Calculations on an O atom (of a hydroxyl; neighbours In at 2.09 Å (which has 5 O), In at 2.14 Å (6 O), In at 2.52 Å (7 O); H at 0.996 Å; 1.0 Å from the defect) at interstitial H (charge +1; as a hydroxyl; nearest metals Zn at 2.5 Å, In at 2.6 Å, In at 2.6 Å, In at 2.7 Å and Ga at 2.9 Å) in amorphous InGaZnO4 of low density (5.53 g/cm³) (1 eV broadening, energy scale calibrated to ZnO's measured peak) with r2SCAN with a full core hole (remark: not checked against measurements; a learned potential made the glass) yield a cross section at the 1st of 2 maxima in the O K-edge NEXAFS spectrum of 0.67 Mb and a X-ray absorption cross-section σ at the 2nd of 2 O K-edge peaks of 1.42 Mb.
Calculations on Al(acac)I adsorbed on Al/Sc-terminated Al3Sc(111) (acac: acetylacetonate) with RPBE//rev-vdW-DF2 (remark: the same calculation in rev-vdW-DF2 missed its lab check; some starts fell apart, so it may be short-lived) yield a formation energy w.r.t. Al(s) + CH4(g) + H2O(g) + HI(g) + H2(g) of 3.79 eV.
Calculations on a Si_Ca center in calcium silicide (CaSi) (Cmcm) with RPBE + dilute-defect thermodynamics (remark: not checked against measurements) yield an Arrhenius formation energy at 300 °C at exact stoichiometry of 1.97 eV, an effective formation energy at 300 °C with 0.2 at.% excess Ca of 4.43 eV and an effective formation energy at 300 °C with 0.2 at.% excess Si of -0.01 eV.
With PBE0-D3(BJ)//ωB97X-D3(BJ), we obtain for the protonolysis reaction Al(CH3)3 + HN(CH3)2 → Al(N(CH3)2)(CH3)2 + CH4 in the gas phase (remark: the same calculation in ωB97M-V missed its lab check on activation energies) a 298 K activation enthalpy for the singlet channel measured from the separated-reactant asymptote of -4.1 kJ mol⁻¹.
With HSE06, we obtain for a Pt_Si center in zinc-blende SiGe (an ordered alloy, net spin 1 μB at charge -1 and 0 μB at charge -2) (remark: the same atoms are lower as another defect; the spin is unsure; such values missed their lab check) a reorganisation energy λ for q = -1, starting at the q = -2 equilibrium geometry of 0.17 eV, an electron–phonon coupling strength (Huang–Rhys factor) in charge state -1, from the geometry of charge state -2 of 15, an effective phonon energy ħΩ in charge state -1, along the -1/-2 configuration coordinate of 11 meV, a reorganisation energy λ for q = -2, starting at the q = -1 equilibrium geometry of 0.12 eV, an electron–phonon coupling strength (Huang–Rhys factor) in charge state -2, from the geometry of charge state -1 of 13 and an effective phonon energy ħΩ in charge state -2, along the -1/-2 configuration coordinate of 9 meV.
Calculations on the reaction Ru(dmbd)(CO)3* → Ru(dmbd)(CO)2* + CO* on Ru(0001) precovered with 7.5 O per nm² (1.59 nm² cell, dmbd: 2,3-dimethylbutadiene) with harmonic transition-state theory on r2SCAN+rVV10//rev-vdW-DF2 (remark: the same calculation in rev-vdW-DF2 missed its lab check on clean surfaces' barriers; an adsorbed state may be short-lived; may be too fast, as any rise to the separated fragments isn't counted) yield a log10(k_f/s⁻¹) at 200 °C of 10.4, a log10(k_f/s⁻¹) at 300 °C of 11.0 and a log10(k_f/s⁻¹) at 400 °C of 11.4.
With ωB97M-V/SMD//B3LYP-D4, we obtain for the second transition state in the aqueous cleavage of the Hf-O bond of Hf(OH)3-OHf(OH)3 (a cluster model of HfO2) by acetic acid (3 further explicit waters, etchant at 1 mol/L, a path on which the metal first binds the new group; at this point: H transfer) a Hf-O WBO (bond to leaving group) of 0.26, an IAO partial charge of the central Hf of 1.72 e and an IAO charge on the leaving O of -0.74 e.
With scalar-relativistic r2SCAN, we obtain for the Se + Ta system (two neutral atoms in free space) (lowest electronic state found) a relative energy E_rel of the second-lowest vs. the lowest electronic configuration found at 1.3 Å of 0.82 eV, a relative energy E_rel of the second-lowest vs. the lowest electronic configuration found at 1.4 Å of 0.11 eV, a relative energy E_rel of the second-lowest vs. the lowest electronic configuration found at 1.5 Å of 0.07 eV, a relative energy E_rel of the second-lowest vs. the lowest electronic configuration found at 1.6 Å of 0.16 eV, a relative energy E_rel of the second-lowest vs. the lowest electronic configuration found at 1.8 Å of 0.15 eV and a relative energy E_rel of the second-lowest vs. the lowest electronic configuration found at 2 Å of 0.11 eV.
Calculations on an O vacancy near the interface of a-Al2O3 on In2O3(001) in the bixbyite (Ia-3) structure (4.8 Å into the bixbyite In2O3 from interface 2, total charge 0, reaction: the O vacancy + H2 → 2 H on its cations) with RPBE + transition-state theory with a kT/h prefactor (remark: one path at one site in one model; not checked against measurements) yield a log10 k_f (k_f in s⁻¹, ZPE-corrected) at 125 °C of 5.9, a log10 k_f (k_f in s⁻¹, ZPE-corrected) at 400 °C of 9.0, a zero-point-corrected log10 of the reverse reaction rate in s⁻¹ at 125 °C of -1.5 and a zero-point-corrected log10 of the reverse reaction rate in s⁻¹ at 400 °C of 4.6.
Calculations on randomly placed W atoms on Si sites in WSi2 (I4/mmm) (5.8 per 100 lattice sites, or 9% of the Si sites) with PBEsol yield a density ρ of 10.8 g/cm3 and a volumetric strain with respect to the ideal crystal with an equal number of sites (error bar of at least 0.5 percentage points) of 2.6 %.
Calculations on gaseous GeHCl (name: chlorogermylene) with PBE0-D3(BJ)//ωB97X-D3(BJ) (remark: not checked against measurements) yield an adiabatic ionisation energy of 9.28 eV, a vertical EA of 1.17 eV, an EA_adiab of 1.34 eV and an anion VDE of 1.46 eV.
With RPBE//rev-vdW-DF2, we obtain for Mo(N(CH3)2)/Mo(110) (remark: the same calculation in rev-vdW-DF2 missed its lab check) a formation energy referenced to solid Mo and gas-phase CH4, NH3 and H2 of 2.88 eV.
Calculations on Al0.83Sc0.17N in the rock-salt (B1) structure with O replacing 6.25% of the anions and 2.08% of the cation sites left vacant for charge compensation (stress-free, one quasi-random Al39Sc8N45O3 cell) with r2SCAN+rVV10 yield an average Bader charge of Al of 2.54 e, an average Bader charge of Sc of 1.91 e, an average Bader charge of N of -2.43 e and an average Bader charge of O of -1.66 e.
With DD-RSH-CAM, we obtain for a C_Ge center in rutile GeO2 (P42/mnm) (remark: the host's gap may be too wide) a trap level E_t − E_v (1+/0) of 1.94 eV and a trap depth E_c − E_t (1+/0) of 3.30 eV.
With HSE06, we obtain for oxygen interstitial (O_i) in a-In-Ga-Zn-O with In:Ga:Zn = 5:1:6 (at a site where it rests at charge 0 as a peroxide ion, with O bonded to Ga at 1.88 Å, Zn at 1.98 Å, and O bonded to Zn at 1.98 Å, Zn at 2.01 Å, Fermi level at the conduction band minimum, against ½O2) (remark: a learned potential made the glass; not checked against measurements, and a related check on crystals missed; a single hole may be bound too weakly; one site in one model; includes a lasting rearrangement of the glass) a formation energy at charge -1 of 0.43 eV.
Calculations on the gas-phase dissociation Ru(dmbd)(CO)2⁺ → Ru(dmbd)(CO)⁺ + CO (dmbd: 2,3-dimethylbutadiene) with ωB97M-V//ωB97X-D3(BJ) (remark: not checked against measurements; far from the other functionals) yield a dissociation energy D_0 of 1.66 eV.